Calculated properties

compound & symmetry & case & functional & remark & result \\
\hline
wurtzite AlN & P63mc & Hg on Al's site, charge 0, spin 1/2, about C3v symmetry, nucleus: N with 4 Al at 1.91 to 1.92 Å, 5.25 Å from the atom with the most spin & r2SCAN on HSE06 geometries & in a test radical the isotropic part was over 25% off the all-electron value & a$_{iso}$(¹⁴N) 5.83 MHz; ¹⁴N anisotropic hyperfine constant b (A∥ = a + 2b) 1.62 MHz \\
h-BN & - & B-on-N antisite defect paired with a substitutional C impurity at the N site, at the measured lattice, charge 0, spin 1/2, about C1 symmetry, nucleus: N with 3 B at 1.47 to 1.48 Å, 2.76 Å from the atom with the most spin & HSE06 & - & a$_{iso}$(¹⁴N) 2.12 MHz; ¹⁴N anisotropic hyperfine constant b (A∥ = a + 2b) 1.10 MHz; local spin population from Voronoi analysis 0.018 electrons; PAW-sphere s spin population of the atom 0.001 electrons; p contribution to the site's PAW-sphere spin magnetisation 0.011 electrons \\
wurtzite GaN & - & substitutional Li impurity at the Ga site paired with a substitutional Si impurity at the Ga site, charge 0, spin 1/2, about Cs symmetry, nucleus: N with 4 Ga at 1.95 to 1.96 Å, 2.99 Å from the atom with the most spin, mean of 2 alike & DD-PBE0 on HSE06 geometries & - & a$_{iso}$(¹⁴N) 3.75 MHz; ¹⁴N anisotropic hyperfine constant b (A∥ = a + 2b) 2.63 MHz; quadrupolar coupling constant C$_Q$ for nitrogen-14 0.23 MHz; local spin population from Voronoi analysis 0.046 electrons \\